## 4H-SiC [P63mc], interstitial B, 4H polytype, charge +3, C3v symmetry, local vibrational mode: the 2nd highest of 2, 2-fold degenerate, in a phonon gap
DFT-r2SCAN results
fraction of the mode's kinetic energy localized on the defect's B atom: 0.24
mode KE fraction on one Si at 2.31 Å from defect B (max. of 5 values): 0.05
mode KE fraction on one Si at 2.31 Å from defect B (2nd highest of 5 values): 0.05
fraction of the mode's kinetic energy on a Si atom 2.30 Å from the defect's B atom: 0.05
greater of the fractional contributions to the mode kinetic energy from the 2 C neighbours 1.74 Å away from the B of the defect: 0.05
fraction of the mode's kinetic energy on a C atom 1.75 Å from the defect's B atom: 0.05

## alpha-quartz SiO2 [P3221], C on Si's site next to N on O's site, charge 0, C1 symmetry, local vibrational mode: the 4th highest of 4, in a phonon gap
DFT-r2SCAN results
remark: may lie within the host's longitudinal optical band
fraction of the mode's kinetic energy localized on the defect's C atom: 0.21
KE(O)/KE(mode) for O at 1.40 Å from defect C (maximum over 3 such atoms): 0.19
fractional contribution of a nearby silicon atom to the kinetic energy of the mode (greater of 2 such contributions): 0.18
fraction of the mode's kinetic energy localized on the defect's N atom: 0.14
fraction of the mode's kinetic energy on an O atom 1.40 Å from the defect's C (2nd largest fraction among 3 such atoms): 0.10
fraction of the mode's kinetic energy on a Si atom 1.74 Å from the defect's N atom: 0.05

## diamond cubic silicon [Fd3̄m], Sn-N pair (Sn_Si–Nᵢ), charge -1, Cs symmetry, local vibrational mode: the highest of 3
DFT-r2SCAN results
fraction of the mode's kinetic energy localized on the defect's N atom: 0.80
fraction of the mode's kinetic energy on a Si atom 1.74 Å from the defect's N atom: 0.10
fraction of the mode's kinetic energy on a Si atom 1.76 Å from the defect's N atom: 0.06
fraction of the mode's kinetic energy on a Si atom 1.75 Å from the defect's N atom: 0.03
displacement angle θ relative to ⟨110⟩ (defect N): 17 deg